DFT results

At the r2SCAN+rVV10 level, K2 Np1 Sc1 Se4 [P2/m, monoclinic] shows a ΔH<sub>f</sub> of -1.83 eV per atom.

At the DFT-r2SCAN level, F5 Na1 Pt1 [C2/c, monoclinic] shows a ΔH<sub>f</sub> of -1.96 eV per atom.

According to r2SCAN+U, Ag1 F6 Fe1 K2 [Fm-3m, cubic] has a ΔH<sub>f</sub> of -2.56 eV per atom.

At the r2SCAN+rVV10 level, As4 La1 Y3 [Cmmm, orthorhombic] shows a ΔH<sub>f</sub> of -1.81 eV per atom.

According to DFT-r2SCAN, Co1 Ni1 P2 Ti4 [Pm, monoclinic] has a ΔH<sub>f</sub> of -0.91 eV per atom.

According to DFT-r2SCAN, O2 Ra1 Zn1 [P3<sub>1</sub>21, trigonal] has a ΔH<sub>f</sub> of -2.16 eV per atom.

According to r2SCAN+rVV10, Ce1 K3 La2 Se6 [C2/m, monoclinic] has a ΔH<sub>f</sub> of -2.07 eV per atom.

According to r2SCAN+rVV10, C<sub>8</sub>H<sub>5</sub>NiS<sub>5</sub> [P2<sub>1</sub>, monoclinic] has a ΔH<sub>f</sub> of 0.11 eV per atom.

According to DFT-r2SCAN, Al1 Mg2 Rh4 Si1 [P4/mmm, tetragonal] has a ΔH<sub>f</sub> of -0.88 eV per atom.

At the DFT-r2SCAN level, FeAu4 [I4/m] shows a ΔH<sub>f</sub> of 0.05 eV per atom.

At the DFT-r2SCAN level, C3 Fe17 Gd2 [R-3m, rhombohedral] shows a ΔH<sub>f</sub> of -0.05 eV per atom.

At the DFT-r2SCAN level, Fe3 Ir1 Pd12 [P4/mmm, tetragonal] shows a ΔH<sub>f</sub> of -0.07 eV per atom.